DFT results

[PBEsol] Al2CuAg3, thin film exposing the (110) face, thickness: approx. 9 Å, indexing: ordered cell, substitution: Ir for outermost Ag (remark: doubtful): DOS within ~0.2 eV of EF = 0.507 states/eV per atom
[LDA] monoclinic Ga3InTe2Se2 (Cm, No. 8), nanosheet, 2-layer (remark: doubtful): ionization potential = 5.5 eV
[SOGGA] hexagonal NbTiGe (P-62m, No. 189), neutral germanium vacancy (V_Ge) (9-fold site), 27-site supercell, all Δμ = 0 relative to the elemental phases (remark: doubtful: it includes the strain energy of another functional's geometry): ΔEf = 3.6 eV
[HSE12s] orthorhombic Pd2MoGe3 (Pmc21, No. 26): calculated bandgap = 0.0 eV
[mBEEF] rhombohedral Al2ZnLa4 (R-3m, No. 166), (10-11)-oriented surface, slab thickness = 4.5 Å (remark: doubtful: it includes the strain energy of another functional's geometry): surface energy = 0.9 J/m^2
[MACE-MPA-0 (machine-learned potential)] monoclinic LiK2BP2 (C2/m, No. 12): ΔHf = -0.5 eV/atom
[r2SCAN] tetragonal Cu4RhMg5 (P4/mmm, No. 123), neutral magnesium-on-copper antisite (Mg_Cu) (14-fold site), 40-site supercell, all Δμ = 0 relative to the elemental phases: ΔEf = 0.4 eV
[WC] orthorhombic PtLa2Ge3 (Pmm2, No. 25), calcium substitutional on lanthanum (Ca_La) (next to 8 Ge and 4 Pt), substitution level 1/8 (remark: doubtful: it includes the strain energy of another functional's geometry): energy of substitution = 0.7 eV
[PBEsol] Nb4Cu3 (Cmmm), Co substituting for Cu, 1 in 12: energy of substitution = -0.3 eV
[PBEsol] InNbO4 (P2/c), Ni substituting for In, 1 in 4: total magnetization of the cell = 1 Bohr magnetons, max. atomic spin moment ms = 0.750 Bohr magnetons
[PBEsol] trigonal BiInAu (P3m1, No. 156), tin substitutional on indium (Sn_In) (site 1 of 3), substitution level 1/12: DOS within ~0.4 eV of EF = 0.388 states/eV per atom
[PET-OMat-S (machine-learned potential)] Co2Ni2Cu (P-3m1), (10-10) surface, 6.4 Å film: surface energy = 2.5 J/m^2
[r2SCAN] monoclinic SnBi2FeO6 (P21/c, No. 14), (010)-oriented surface, slab thickness = 12.0 Å: ionization potential = 4.3 eV
[PET-MAD-S 1.6 (machine-learned potential)] monoclinic In3Cu (P21/m, No. 11), (010)-oriented surface, slab thickness = 11.8 Å (remark: doubtful): surface energy = 0.6 J/m^2
[PET-MAD-S 1.6 (machine-learned potential)] Sn2Pt3S3Se7 (P3m1), neutral Pt interstitial, 45-atom cell, from the pure elements (remark: doubtful: it includes the strain energy of another functional's geometry): ΔEf = 1.2 eV
[r2SCAN] HfZrBiSb, (11-20) film, about 10 Å thick, with Pb for the outermost Bi: DOS within ~0.2 eV of EF = 0.630 states/eV per atom
[r2SCAN] tetragonal Ni4YSb2 (P42/mnm, No. 136): ΔHf = -0.4 eV/atom
[r2SCAN] rhombohedral VTa2TiC3 (R3m, No. 160), silicon substitutional on carbon (Si_C) (next to 3 Ta and 3 V), substitution level 1/12: cell parameter a = 3.128 Å, cell length c = 29.61 Å, average distance from the dopant site to its 6 nearest neighbors = 2.437 Å, per-atom volume change ΔV/V0 = 3.528 %
[PBEsol] tetragonal Zn4O3S (I-42m, No. 121), (100)-oriented surface, slab thickness = 9.6 Å: electron affinity (EA) = 4.6 eV
[r2SCAN] tetragonal RhZrMg (P4/nmm, No. 129), (100)-oriented surface, slab thickness = 6.5 Å: surface energy = 1.7 J/m^2
[PBEsol] tetragonal In12ScSr3 (P4/mmm, No. 123), neutral indium vacancy (V_In) (site 5 of 5), 32-site supercell, all Δμ = 0 relative to the elemental phases: ΔEf = 1.0 eV
[r2SCAN] rhombohedral MnCo4AgTe2Se6 (R3m, No. 160): DOS within ~0.4 eV of EF = 0.322 states/eV per atom, spin polarization near the Fermi level = 24.17 %, max. atomic spin moment ms = 4.084 Bohr magnetons, mixing energy relative to AgCo4MnSe8 and AgCo4MnTe8 in the F-43m structure = 13.44 meV atom⁻¹
[HSE12s] hexagonal In3Pd2Ca3Ge (P-62m, No. 189), (10-10)-oriented surface, slab thickness = 13.1 Å: E_vac − EF = 3.1 eV
[BEEF-vdW] hexagonal Sc2AsTe (P63/mmc, No. 194), neutral arsenic self-interstitial (As_i), periodic cell with 32 atoms (remark: doubtful: the average over energy may be far from the value at the Fermi level itself, and can even change the other way): DOS within ~0.4 eV of EF = 0.484 states/eV per atom
[r²SCAN+D3(BJ)] orthorhombic Zn2Sn3MgO6 (Pmm2, No. 25), neutral magnesium self-interstitial (Mg_i), 24-site supercell, all Δμ = 0 relative to the elemental phases: ΔEf = -0.2 eV
[PBEsol] monoclinic Ir2Ca3Ge4 (C2/m, No. 12): cell parameter a = 10.88 Å, unit cell dimension b = 4.299 Å, cell length c = 8.127 Å
[HSE06] cubic Mo3W (Fm-3m, No. 225), iron substitutional on molybdenum (Fe_Mo) (next to 4 Mo and 4 W), Fe doping level: 8.33%: calculated E_LUMO − E_HOMO = 0.000 eV, max. atomic spin moment ms = 2.987 Bohr magnetons
[PET-OMat-S (machine-learned potential)] chalcopyrite silver aluminum telluride, lead substitutional on silver (Pb_Ag), substitution level 1/8: energy of substitution = 0.8 eV
[N12] Mn3Al10 (P63/mmc), Ga substituting for Al (13-fold site), 1 in 20: DOS within ~0.4 eV of EF = 0.547 states/eV per atom, spin polarization near the Fermi level = 7.34 %, total magnetization of the cell = 5.37 Bohr magnetons, max. atomic spin moment ms = 1.102 Bohr magnetons
[HSE06] triclinic Pb2NaLiBr5Cl (P1, No. 1): mixing energy relative to LiNaPb2Cl6 and LiNaPb2Br6 in the R3 structure = 0.632 meV atom⁻¹
[HSE06] monoclinic HgCd2Mg3Te6 (Cm, No. 8), zinc substitutional on magnesium (Zn_Mg) (site 1 of 3), substitution level 1/9: calculated largest eigenvalue gap in the neighborhood of the Fermi level = 1.752 eV, calculated E_LUMO − E_HOMO = 1.752 eV
[PBEsol] rhombohedral bismuth indate (BiInO3) (R3c, No. 161), (11-20)-oriented surface, slab thickness = 11.7 Å: ionization potential = 5.9 eV